DFT results

Compound & Space group & Case & Theory & Remark & Result \\
\hline
oxygen vacancy in amorphous gallium–zinc oxide (Ga:Zn atomic ratio 2:1) & - & sample #5, 168 atoms & HSE06 hybrid DFT & a learned potential made the glass; not checked against measurements; the RPA puts such levels lower in energy; corrected for the glass's own relaxation & (+2/0) charge transition level below the conduction band minimum, between the most stable site of each charge state 0.27 eV \\
amorphous multicomponent oxide with In, Ga and Zn cations in a mole ratio of 4:1:1 & - & O atom (bonded to 4 In; 2.59 Å from the defect) at an O vacancy holding one H (charge +1; as H on metal; the missing O was bonded to 3 In and 1 Ga; nearest metals In at 2.2 Å, In at 2.2 Å, In at 2.3 Å, Ga at 2.4 Å and In at 3.1 Å) & LAK on r2SCAN geometries & such values missed their lab check; a learned potential made the glass; the sign means little, as η is near 1 & ¹⁷O NMR quadrupolar coupling parameter C_Q 2.74 MHz \\
gas-phase dissociative electron attachment e⁻ + SeCl(NHMe) → SeCl⁻ + NHMe & - & - & CCSD(T)//ωB97X-D3(BJ) & not checked against measurements & 0 K thermochemical threshold energy 0.08 eV \\
amorphous In-Zn oxide (In:Zn = 1:1) & - & In atom (bonded to 5 O at 2.02 to 2.30 Å) (the lower in coupling of 2 such), defect-free, quenched sample 1 & HSE06 on r2SCAN geometries & such values missed their lab check, which had only other elements; a learned potential made the glass; the sign means little, as η is near 1 & ¹¹⁵In NQCC (C_Q) -314 MHz \\
gaseous Al(CF3)⁺ & - & doublet, cation of: (trifluoromethyl)aluminium & ωB97X-D3(BJ) & - & q$_{Hirshfeld}$(Al) 0.83 e; CF3 Hirshfeld charge 0.17 e; integrated spin density on the Al atom (Hirshfeld partitioning) 0.41; net spin population on the trifluoromethyl moiety from Hirshfeld partitioning 0.59 \\
aqueous-phase [Zn(C$_{2}$H$_{3}$O$_{3}$)(H$_{2}$O)$_{4}$]+ & - & octahedral, singlet, ligand bound by 1 alcohol OH and 1 carboxyl O, protonated at coordinated alcohol O; ligand, in any protonation state: glycolate & B3LYP-D4/C-PCM with 12 explicit outer waters & - & average distance from zinc to the coordinated carboxyl oxygen 2.081 Å; mean bond length from Zn to the ligand's alcohol OH 2.122 Å; mean Zn–O(water) bond distance 2.143 Å; H-bond count with outer waters (solute as donor) 8; number of solute–outer water hydrogen bonds with the solute as acceptor 4 \\
amorphous In-Ga-Zn oxide (In:Ga:Zn = 2:1:2) & - & O atom (bonded to 2 In and 1 Ga; to 3 In and 1 Ga without the defect; 3.51 Å from the defect) at interstitial H (charge -1; as a hydroxyl; nearest metals Zn at 2.3 Å, Zn at 2.4 Å, In at 2.5 Å, In at 2.7 Å and In at 3.3 Å) & LAK on r2SCAN geometries & such values missed their lab check; a learned potential made the glass; metals trap two of the electrons, and in HSE06 such forms are almost never as stable as charge +1; includes a lasting rearrangement of the glass; the sign means little, as η is near 1 & ¹⁷O NMR quadrupolar coupling parameter C_Q 3.73 MHz \\
Y$_{2}$O$_{3}$(111) (bixbyite, Ia-3, fluorinated surface, 3.1 F/nm²) & - & reaction Y(CH3)2* + F* + CH4(g) → Y(CH3)3* + HF(g) at a top Y atom (originally bonded to 3 O and 3 F), A = 1.94 nm² per surface cell & ωB97M-V//r2SCAN+rVV10 & not checked against measurements; a state may be metastable & reaction energy of ligand uptake 3.05 eV \\
Ca1 Co2 Si2 & I4/mmm & Fuchs–Sondheimer p = 0, no grain-boundary scattering, averaged over orientations & PBEsol + a Boltzmann size-effect model & not checked against measurements; its bulk resistivity comes from a calculation that missed its lab check & resistivity of a 5 nm wide square wire at 295 K 42.3 micro-ohm cm; resistivity of a 10 nm wide square wire at 295 K 27.1 micro-ohm cm; resistivity of a 20 nm wide square wire at 295 K 19.4 micro-ohm cm; resistivity of a 50 nm wide square wire at 295 K 14.8 micro-ohm cm \\
direct conversion of solid SnCl$_{2}$ into SnCl$_{2}$ vapor & - & chain structure, space group Pnma, 4 formula units per primitive cell & rev-vdW-DF2 & this method missed its lab check on differences between like compounds & ΔE$_{ZPE}$ (gas minus crystal) -1.6 kJ/mol \\
Co1 Si2 & Fm$\bar{3}$m & randomly distributed P_Si substitutional defects, 5.8 defects per 100 lattice sites, i.e. 9% of the Si sublattice & LDA on PBEsol geometries & - & electronic density of states at the Fermi energy, N(E$_{F}$) 0.29 states/(eV atom) \\
initially bare amorphous HfO2, after adsorbing 2.5 HBr per nm² & - & reaction HBr(g) → HBr(surface, split or whole), 1.20 nm² cell & HSE06//r2SCAN+rVV10 & not checked against measurements; a rebuilt layer, which a real surface needn't reach; one patch of a glass that a learned potential made & mean energy change of the reaction on going from zero to this coverage -1.81 eV; ΔE$_{r}$ averaged over the coverage interval starting at 0.8 nm⁻² and ending at this coverage -1.47 eV \\